DD-RSH-CAM run on 3R-MoS2 (space group R3m), interstitial H finished: dNN(H–S) at q = +1 = 1.36 angstrom, dNN(H–S) at q = 0 = 1.38 angstrom, dNN(H–S) at q = -1 = 1.41 angstrom
HSE run on zinc-blende CdS, hydrogen interstitial finished: dNN(H–S) at q = +1 = 1.33 angstrom